Computed values

Crystal  Space group  Theory  Result
IrPtRbO6  P312  r²SCAN  electron DOS mass mde 3.0 m_0; electron effective density of states (Nc) at 300 K 1.3e+20 per cm³; CB1–CB2 separation 0.00 eV; hole effective mass 11 m_0; density of states effective mass of holes 15 m_0; valence band effective density of states Nv at 300 K 1.5e+21 per cm³
K2SeCl4  I4/mmm  r2SCAN + SOC  VB spin splitting 0.00 meV; spin-splitting coefficient αVB 0.00 eV Å; energy separation of the spin-split conduction bands 0.00 meV; spin-splitting strength α in the conduction band 0.00 eV Å
Al4Zn3AuLa2  P-4m2  r²SCAN  imaginary part of the interband dielectric function at 0.5 eV 41; imaginary part of the interband dielectric function at 0.75 eV 31; imaginary part of the interband dielectric function at 1 eV 25; imaginary part of the interband dielectric function at 1.25 eV 26; imaginary part of the interband dielectric function at 1.5 eV 25; imaginary part of the interband dielectric function at 2 eV 25
LaPt2Ga2  I4/mmm  r²SCAN  mean Bader charge on lanthanum atoms 1.70 e; mean Bader charge on platinum atoms -1.35 e; mean Bader charge on gallium atoms 0.50 e